Simulation summary

| Compound | Space group | System | Functional | Remark | Result |
|---|---|---|---|---|---|
| pristine (0001) facet of β-phase Si3N4 | - | C atom (bonded to H and 2 C) of intact adsorbed Pt(MeCp)Me3, adsorbed at an areal density of 0.67/nm² | HSE06 ΔSCF on r2SCAN+rVV10 geometries | not checked against measurements; the surface is metastable, as it has a lower form; partly dissociated, with a bond stretched by over 18%; at best metastable, as a reacted form is lower | core-level C 1s binding-energy shift (relative to C bonded to H, 2 C and Pt in gaseous Pt(MeCp)Me3, 1.43, 1.43 and 2.33 Å from its heavy neighbours) 0.02 eV |
| dehydrated a-SiO2 surface carrying free OH groups (1.4 per nm²) alongside strained, exposed Si atoms | - | C atom (bonded to N and 3 C; one of 2 alike) of intact adsorbed SiH2(NHtBu)2, adsorbed at an areal density of 0.69/nm² | HSE06 ΔSCF on r2SCAN+rVV10 geometries | not checked against measurements; one small patch, and a learned potential made the glass; the surface is metastable, as it has a lower form | core-level C 1s binding-energy shift (relative to C bonded to N and 3 C in gaseous SiH2(NHtBu)2) 1.04 eV |
| bare Ta(110) | - | C atom (in C6H18HfN3; bonded to 3 H and N; C-N 1.44 Å) of the adsorbed product of the step Hf(NMe2)4 → Hf(NMe2)3* + NMe2*, coverage 0.81 per nm² | PBEsol ΔSCF on r2SCAN+rVV10 geometries | not checked against measurements; the product may have lower forms; the hole is probably overscreened in this small cell; a charge-transfer final state, so the main line may lie higher | core-level C 1s binding-energy shift (relative to C bonded to 3 H and N in gaseous Hf(NMe2)4, a mean over 8 such atoms, after adding the adsorbate-free surface's work function) -0.30 eV |
| monoclinic hafnium oxide | #14 | O-site C complexed with Hf-site La, charge -1, on the O site with 4 Hf at 2.14 to 2.25 Å, atom: C with 1 O at 1.58 Å, 3 Hf at 2.09 to 2.34 Å and 1 La at 2.45 Å, part of the defect | HSE06 ΔSCF on r2SCAN geometries | such values missed their lab check | core-level C 1s binding-energy shift (relative to interstitial C at charge +4) -9.76 eV |